RuSeTe (No. 31), neutral Ru on the Se site, 24-atom cell, from the pure elements by SevenNet-l3i5 (machine-learned potential) → defect formation energy 2.9 eV
CsAlBr4 (No. 62), (001) surface plane, 10.3 Å film by HSE06@PBE → calculated smallest valence-to-conduction band gap at the same k-point 5.509 eV
antifluorite Li2S, S-site Cl, 12.5% Cl by DFT-HSE06 → calculated largest energy gap near the Fermi level 3.889 eV, calculated HOMO-LUMO energy gap ΔEHL 0.000 eV
W2Mo3 (No. 12), (100) surface plane, 12.8 Å film by MACE-MPA-0 (machine-learned potential) → surface energy σ 3.1 J/m²
GaP, (110) surface plane, 7.8 Å film by HSE06@PBE → electron affinity (EA) 3.9 eV; vs measured: electron affinity 3.45 eV (single crystal, (110) face, cleaved surface, approximate preliminary value, photoemission)
3R-CuInO2, (11-20) surface plane, 9.9 Å film by DFT-PBEsol → avg. NN distance rNN 1.899 Å, vertical distance between the film's topmost and bottommost nuclei 8.285 Å, minimum atomic pair distance r_min 1.806 Å
MgZn2-type HfAl2, Hf-site Sc, 1 in 12 by DFT-PBE (remark: doubtful: it includes the strain energy of another functional's geometry) → substitution energy 0.1 eV
In3P2As (No. 156), (11-20) surface plane, 4.2 Å film by DFT (LDA) → surface energy σ 0.6 J/m²
HfZrO4 (No. 88), (110) surface plane, 3.6 Å film by DFT-PBEsol → calculated bandgap 3.7 eV
Hf2Mn (No. 227) by DFT-PBEsol → lattice parameter along the a axis 11.86 Å
PdSi (No. 59), (001) surface plane, 10.0 Å film by DFT-PBEsol → average DOS within approximately ±0.2 eV of the Fermi level 0.216 states/eV per atom
V2Mn (No. 164), Mn-site Ti, 1 in 9 by DFT-PBE → lattice parameter along the a axis 4.078 Å, unit-cell parameter c 2.614 Å, ⟨d⟩ from the doped site to its 14 NNs 2.744 Å, relative change in volume per atom 1.884 %
ScInAlN3 (Imm2), (010) surface, 8.9 Å film by WC → valence band maximum below the vacuum level 4.4 eV
Si2N2O (No. 36), neutral vacancy on the O sublattice, 30-atom cell, from the pure elements by DFT-PBEsol → defect formation energy 5.6 eV
SnGeSb4Te8 (Cm), sheet, 1 layer by rVV10 → avg. NN distance rNN 3.022 Å, z_max − z_min of the atomic positions 11.51 Å, lattice parameter along the a axis 4.342 Å, lattice constant b 7.527 Å
Cu3Sn (No. 194), neutral Cu on the Sn site, 24-atom cell by r2SCAN+SOC → average DOS within approximately ±0.4 eV of the Fermi level 0.284 states/eV per atom
MgCd3Zn4O8 (No. 156) by MACE-MPA-0+D3(BJ) (machine-learned potential) → V/N 14 A^3/atom
CaF2 (No. 26), (010) surface plane, 16.7 Å film by PET-MAD-S 1.6 (machine-learned potential) → surface energy σ 0.8 J/m²; vs measured: CaF2 (Fm-3m): surface energy 0.45 J/m² (298 K)
Y2AlSc4N7 (No. 12) by DFT-PBE → formation energy per atom -1.6 eV per atom
GeSi2 (No. 8), neutral vacancy on the Si sublattice (site 3 of 8), 36-atom cell by DFT-HSE06 (remark: doubtful: the step to a band edge, which was taken from another method's bands, may not hold here) → calculated largest energy gap near the Fermi level 0.225 eV, calculated HOMO-LUMO energy gap ΔEHL 0.000 eV
SnGePCl (Pmn21), sheet, 2 layers by r2SCAN+rVV10 → valence band maximum below the vacuum level 5.7 eV
YSeH (No. 187), (11-20) surface plane, 3.8 Å film by PET-MAD-S 1.6 (machine-learned potential) → surface energy σ 0.8 J/m²
TlInAl2Br8 (No. 2), nanosheet, 1 layer by PET-OMat-S (machine-learned potential) (remark: doubtful: it includes the strain energy of another functional's geometry) → formation energy per atom -1.1 eV per atom
NiIrGe (No. 129), (001) surface plane, 6.1 Å film by PET-OMat-S (machine-learned potential) → surface energy σ 1.4 J/m²